Computed values

When As replacing O (As_{O}) in baddeleyite-type hafnium dioxide (O site type: 3 × Hf at mean 2.08 Å, spin polarization 1 μB at q = 0 and 0 μB at q = -1) is calculated with r2SCAN + one-dimensional multiphonon theory with HSE06 coupling (remark: one charge is never the lowest (negative U); such values missed their lab check badly, and real capture can be far faster), the σn (direct multiphonon, 300 K, q = 0) is 8.1e-18 cm².
When an interstitial Tc atom (Tcᵢ) in elemental silicon (Si) (total magnetic moment 1 μB for q = 0 and 2 μB for q = -1) is calculated with HSE06 + one-dimensional multiphonon theory (remark: other routes probably dominate; such values missed their lab check badly, and real capture can be far faster), the σn (direct multiphonon, 300 K, q = 0) is 9e-18 cm², the σn (direct multiphonon, 150 K, q = 0) is 3.9e-18 cm², the σn (direct multiphonon, 450 K, q = 0) is 1.9e-17 cm², the Cn (300 K, direct multiphonon capture, defect charge q = 0 before capture) is 1.9e-10 cm³/s and the activation energy of the electron capture cross-section near 300 K, charge state 0 is 0.04 eV.